wolframite-type indium orthovanadate, ε_biax = +0.75% in the (100) plane by GGA-PBEsol => frequency of the lowest Γ-point optical mode (negative values denote imaginary frequencies) 91.43 1/cm, average ε∞ 6.951, mean long-wavelength refractive index 2.637
monoclinic NaIn2GaCl4 (space group P2/m) by r²SCAN => frequency of the lowest Γ-point optical mode (negative values denote imaginary frequencies) -57.30 1/cm, average ε∞ 4.612, mean long-wavelength refractive index 2.148
trigonal BaIrRhO6 (space group P312), uniaxial strain ε = +0.5% along [0001] by HSE => frequency of the lowest Γ-point optical mode (negative values denote imaginary frequencies) 78.63 1/cm
hexagonal NaIF2 (space group P63/mmc) by HSE => frequency of the lowest Γ-point optical mode (negative values denote imaginary frequencies) -51.41 1/cm
monoclinic Cs2Li2SnO4 (space group C2/m) by r²SCAN => frequency of the lowest Γ-point optical mode (negative values denote imaginary frequencies) 54.62 1/cm, average ε∞ 3.739, mean long-wavelength refractive index 1.934
orthorhombic InPS3 (space group Cmc21) by HSE06+D3(BJ) => frequency of the lowest Γ-point optical mode (negative values denote imaginary frequencies) -164.4 1/cm
trigonal CaInSiH (space group P3m1) by r²SCAN => frequency of the lowest Γ-point optical mode (negative values denote imaginary frequencies) 124.5 1/cm
tetragonal Cs3Ag2Cl2Br3 (space group I4/mmm), uniaxial [110] strain of +2%, laterally clamped by GGA-PBEsol => frequency of the lowest Γ-point optical mode (negative values denote imaginary frequencies) 16.01 1/cm, average ε∞ 3.200, mean long-wavelength refractive index 1.789
CuRh2Zn (space group I-4m2) by SevenNet-0 (machine-learned potential) => frequency of the lowest Γ-point optical mode (negative values denote imaginary frequencies) 137.8 1/cm
rhombohedral Hg5Se4Te (space group R3m) by PET-OMat-S (machine-learned potential) => frequency of the lowest Γ-point optical mode (negative values denote imaginary frequencies) 16.70 1/cm
tetragonal Hf3TiC4 (space group I4/mmm) by PET-OMat-S (machine-learned potential) => frequency of the lowest Γ-point optical mode (negative values denote imaginary frequencies) 152.7 1/cm
cubic NaBaScWO6 (space group F-43m) by GGA-PBEsol => frequency of the lowest Γ-point optical mode (negative values denote imaginary frequencies) -36.60 1/cm, average ε∞ 5.168, mean long-wavelength refractive index 2.273, ne − no 0.000
orthorhombic Ti3NbCN3 (space group Pmm2) by SevenNet-l3i5 (machine-learned potential) => frequency of the lowest Γ-point optical mode (negative values denote imaginary frequencies) 148.0 1/cm
monoclinic K2PbSTe (space group P21/m), +3.6% [100]/[010] shear strain by GGA-PBEsol => frequency of the lowest Γ-point optical mode (negative values denote imaginary frequencies) 35.26 1/cm, average ε∞ 5.652, mean long-wavelength refractive index 2.377
orthorhombic MgCd3O4 (space group Cmmm) by r²SCAN => frequency of the lowest Γ-point optical mode (negative values denote imaginary frequencies) 97.18 1/cm
Hf2TiNbN4 (space group P3m1) by GGA-PBEsol => frequency of the lowest Γ-point optical mode (negative values denote imaginary frequencies) 98.42 1/cm, ρab (phonon-limited, 300 K) 97.94 uOhm cm, c-axis resistivity due to electron-phonon scattering at 300 K 15.02 uOhm cm, λe-ph 0.479, electron MFP at 300 K 4.363 nm